Simulation summary

Calculations on the gas-phase ion-pair formation e⁻ + Ta(NtBu)Cl → TaCl⁻ + NtBu⁺ (rearranged) + e⁻ with B2GP-PLYP-D3(BJ)//ωB97X-D3(BJ) (remark: not checked against measurements; includes a large, rough spin-orbit shift) yield a minimum energy thermochemically required for the reaction at 0 K of 11.14 eV. Calculations on layered hexagonal (held flat) GaN with B on 4.17% of the cation sites (clamped to the wurtzite phase's (0001) plane at +3% biaxial strain, one quasi-random Ga46B2N48 cell) with r2SCAN+rVV10 yield a mean q$_{B}$(Ga) of 1.70 e, a mean q$_{B}$(B) of 2.26 e and a mean q$_{B}$(N) of -1.72 e. Calculations on antiparallel bilayer PtSe$_{2}$ sliding from AbC AcB to AbC BaC stacking (out-of-plane pressure of 8 GPa, stacking labeled bottom to top, anions in uppercase) with r2SCAN+rVV10 (remark: not checked against measurements) yield a monolayer C$_{11}$^2D of 81.9 N/m and a monolayer C$_{12}$^2D of 22.9 N/m. Calculations on SiH$_{2}$OH(ads) → SiH$_{2}$(ads) + OH(ads) on Mo(321) with rev-vdW-DF2 (remark: this method missed its lab check) yield an E$_{TS}$ − E$_{IS}$, with the adsorbed reactant as initial state of 0.39 eV. Calculations on CO adlayer on the Al-terminated θ-CuAl$_{2}$(001) surface (periodic surface cell of 1.46 square nanometres) with optB88-vdW//rev-vdW-DF2 (remark: not checked against measurements) yield a mean adsorption energy (per adsorbate, negative for favorable adsorption) at a surface density of 0.7 nm⁻² of -0.87 eV. Calculations on the antiphase boundary on (110) in AlIr [#221] (R = 1/2[1$\bar{1}$1], after in-plane translation from the ideal configuration, in-plane biaxial strain ε = +2%) with LDA on r2SCAN geometries (remark: the same calculation in r2SCAN missed its lab check) yield a fault energy per unit area of 587 mJ/m². Calculations on SiH$_{3}$N(CH$_{3}$)$_{2}$ on the Si-terminated (10$\bar{1}$2) surface of NbSi$_{2}$ with detailed balance with unit sticking on optB88-vdW//rev-vdW-DF2 (remark: the same calculation in rev-vdW-DF2 missed its lab check on binding energies; some starts fell apart, so it may be short-lived) yield a log10(k$_{d}$/s⁻¹) for desorption at 200 °C of 3.3, a log10(k$_{d}$/s⁻¹) for desorption at 300 °C of 6.0 and a log10(k$_{d}$/s⁻¹) for desorption at 400 °C of 7.9. With HSE06, we obtain for an O vacancy with added H near the interface of amorphous Al2O3 on amorphous In3GaZn2O8 (1.3 Å into the amorphous Al2O3 from interface 1) (remark: one site in one model) a total spin magnetic moment (q = +1) of 0.00 μB, a H–Al bond length, the shortest bond of the H atom, in charge state +1 of 1.587 Å and an intrinsic atomic orbital charge, H atom, q = +1 of -0.26 e. With HSE06, we obtain for polar o-ZrO$_{2}$ with 6.25% of the cations replaced by In and 1.56% of the O sites left vacant as compensation (mechanically free, single Zr$_{30}$In$_{2}$O$_{63}$ SQS, monodomain, long axis as 1, polarization as 3, sign of P taken from the fluorite reference) (remark: not checked against measurements) an e$_{33}$ of -1.15 C/m2, an e$_{31}$ of -1.77 C/m2, an e$_{32}$ of -1.52 C/m2, an e$_{15}$ of -0.22 C/m2 and an e$_{24}$ of 0.62 C/m2. With HSE06-D3//r2SCAN+rVV10, we obtain for GaEt3 adsorbed on bare bixbyite In2O3(111) (molecularly adsorbed at 0.56 per nm²) (remark: not checked against measurements) a binding energy to the surface (negative if bound) of -1.93 eV. Calculations on the gas-phase ion-pair formation e⁻ + Rh(Me-amd)(C2H4) → Rh(Me-amd)⁻ + C2H4⁺ + e⁻ (Me-amd: N,N'-dimethylacetamidinato) with PBE0-D3(BJ)//ωB97X-D3(BJ) (remark: not checked against measurements; a ground state's spin is unsure) yield a minimum energy thermochemically required for the reaction at 0 K of 11.85 eV. With transition-state theory on optB88-vdW//r2SCAN+rVV10, we obtain for the reaction O-H* + HfCp2Me2 → O-Hf(C5H5)2Me* + CH4 (HfCp2Me2 = bis(cyclopentadienyl)dimethylhafnium) at a full inhibitor layer of bis(dimethylamino)dimethylsilane (bound by SiMe2(NMe2)2 + H* → SiC4H12N* + C2H7N; 1.7 per nm²), less one molecule per cell, on amorphous HfO$_{2}$ with 6.7 OH/nm² (10 Pa gas pressure, 1.19 nm² cell) (remark: not checked against measurements; one patch of a glass that a learned potential made; with estimated vibrations) a log10 of the site-normalised net rate (s⁻¹) at 150 °C, parallel reactions not considered of -1.4, a log10 of the site-normalised net rate (s⁻¹) at 250 °C, parallel reactions not considered of -0.7 and a log10 of the site-normalised net rate (s⁻¹) at 350 °C, parallel reactions not considered of -1.1. Calculations on diffusion of interstitial F in tetragonal rutile SnO$_{2}$ (path: the lowest for long-range travel along one line, charge +1) with PBEsol (remark: a rival form or path lies close; not checked against measurements) yield a lowest principal value of the migration dipole tensor, P$_{saddle}$ − ⟨P$_{ground}$⟩ with the ground state averaged over its orientations (positive when it dilates the lattice) of -5.8 eV, an intermediate principal value of the saddle-point elastic dipole tensor relative to the orientation-averaged ground state (positive = expansive) of -0.7 eV and a max. principal value of the migration dipole tensor, transition state minus orientational average of the ground state (> 0 for expansion) of 7.2 eV. With transition-state theory on optB88-vdW//r2SCAN+rVV10, we obtain for the reaction Mo(cht)(CO)3 → Mo(cht)(CO)2* + CO* (Mo(cht)(CO)3 = tricarbonyl(cycloheptatriene)molybdenum) on bare Pt(111) surface (10 Pa gas pressure, 1.07 nm² cell) (remark: r2SCAN+rVV10 missed its lab check on sticking probabilities; a lower, reacted state exists; crowded by its periodic images; its electronic state is in doubt; the adsorbed molecule has a nearly broken bond) a log10(k/s⁻¹) from the adsorbed state at 250 °C of 8.1. Calculations on m-ZrO$_{2}$ (space group P21/c) with substitutional Y at 6.25% and Ti at 3.12% of cation sites plus charge-compensating vacancies at 1.56% of O sites (unstressed, disorder represented by a single Zr$_{29}$Y$_{2}$TiO$_{63}$ quasirandom cell) with r²SCAN (remark: not checked against measurements) yield a relative energy with respect to the ferroelectric Pca2_1 phase of -47.4 meV per formula unit. With HSE06, we obtain for substitutional Ge on the Ce site in fluorite cerium dioxide (remark: this charge state isn't settled) a nearest-neighbour Ge–O distance, charge state +4 of 1.85 Å, a displacement of Ge from the lattice site in charge state +4 of 0.77 Å, a nearest-neighbour Ge–O distance, charge state +3 of 1.78 Å, a displacement of Ge from the lattice site in charge state +3 of 0.80 Å, a nearest-neighbour Ge–O distance, charge state +2 of 1.79 Å and a displacement of Ge from the lattice site in charge state +2 of 0.63 Å. Calculations on the mean spectrum of 32 random O atoms in amorphous phase of InGaZnO$_{4}$ (3 K/ps quench) (without defects, with a broadening of 1 eV, energy calibration based on the measured peak position of ZnO) with r2SCAN with a full core hole (remark: not checked against measurements; a learned potential made the glass) yield an O K-edge peak absorption cross section (single peak) of 0.98 Mb. Calculations on the reaction HfCp(NMe2)3 → Hf(C5H5)(NMe2)2* + NMe2* (HfCp(NMe2)3 = (cyclopentadienyl)tris(dimethylamido)hafnium) at a full inhibitor layer of pyrrole (bound by pyrrole → C4H4N* + ½ H2; 4.7 per nm²), less one molecule per cell, on bare W(110) surface (1.48 nm² periodic slab model) with rev-vdW-DF2//r2SCAN+rVV10 (remark: not checked against measurements; from a constrained structure, not a true saddle; the inhibitors move aside, over an unknown barrier) yield a transition-state level, with the zero of energy at the separated reactants of 1.71 eV, an activation barrier relative to the adsorbed state of 2.68 eV and a shift of the transition-state energy by the inhibitor, inhibited less uninhibited surface, each at its best site of 4.09 eV. With LAK ΔSCF on r2SCAN geometries, we obtain for a Zn atom (neighbours O at 1.99, 2.03, 2.06, 2.12 and 2.18 Å; nearest metal Ga at 2.90 Å) in amorphous In-Ga-Zn oxide (In:Ga:Zn = 2:1:2) (defect-free, quenched sample 1) (remark: not checked against measurements; a learned potential made the glass) a ΔBE(Zn 2p) relative to the Zn mean in the defect-free film of -0.21 eV. Calculations on AlN (wurtzite), Gd content 33.3% of cation sites ((0001) film, +3% biaxial strain, Al$_{32}$Gd$_{16}$N$_{48}$ SQS cell, homogeneous polarization switching via the h-BN-like structure) with r2SCAN+rVV10 (remark: not checked against measurements) yield a switching barrier E$_{b}$ of 235.9 meV per formula unit and a relative energy of the reversed state (initial state = 0, dopants not redistributed) of 1.2 meV per formula unit. Calculations on the abstraction reaction MoCl$_{5}$ + CH$_{3}$ → MoCl$_{4}$ + CH$_{3}$Cl in the gas phase with transition-state theory with Eckart tunneling on PBE0-D3(BJ)//ωB97X-D3(BJ) (remark: not checked against measurements; overstated, as the saddle lies below the reactants) yield a base-10 logarithm of the limiting high-pressure rate constant k$_{∞}$ in cm³ molecule⁻¹ s⁻¹ at 100 °C of -14.4, a base-10 logarithm of the limiting high-pressure rate constant k$_{∞}$ in cm³ molecule⁻¹ s⁻¹ at 200 °C of -14.3, a base-10 logarithm of the limiting high-pressure rate constant k$_{∞}$ in cm³ molecule⁻¹ s⁻¹ at 300 °C of -14.2 and a base-10 logarithm of the limiting high-pressure rate constant k$_{∞}$ in cm³ molecule⁻¹ s⁻¹ at 400 °C of -14.2. With PBEsol, we obtain for the band of the antisymmetric Mo-F stretch of F bonded to Mo (4 modes per cell) at the reacting site before the step O-MoF5* + H2O → O-MoF4(OH)* + HF (earlier: MoF6 binds at O-H and loses F as HF) on hydroxylated α-Al2O3(0001), with 15.3 bridging OH per nm² (1.4 nm² cell) a d$_{avg}$ of the bonds involved in the stretching mode of 1.886 Å. Calculations on the gas-phase dissociative electron attachment e⁻ + Ir(MeCp)(CO) → Ir(MeCp)⁻ + CO with r2SCAN-D4//ωB97X-D3(BJ) (remark: not checked against measurements; a ground state's spin is unsure) yield a minimum energy thermochemically required for the reaction at 0 K of 2.18 eV. Calculations on the reaction AsH3(g) → AsH2* + H* (dissociative adsorption; AsH2 goes to the Ga atom and H to the Ge atom) at the two atoms of one dimer (bare Ge and bare Ga) on clean Ge(001)-(2×1) surface (2.56 nm² simulation cell) with transition-state theory on RPBE//r2SCAN+rVV10 (remark: r2SCAN+rVV10 missed its lab check on barriers; a higher saddle may lie on the way) yield a log10 r (r in s⁻¹ per free site), from the gas phase at 1 Torr and 300 °C of -0.6, a log10 r (r in s⁻¹ per free site), from the gas phase at 1 Torr and 400 °C of -0.1 and a log10 r (r in s⁻¹ per free site), from the gas phase at 1 Torr and 500 °C of 0.4.